Calculated properties

## tetragonal WCrCN (space group I-4m2, #119), at 2 gigapascals
DFT (PBE) results
density of electronic states g(E) within roughly 0.2 eV on either side of the Fermi level: 0.606 states/eV per atom
spin polarization near EF: 20.79 %
max. atomic spin moment ms: 2.211 μB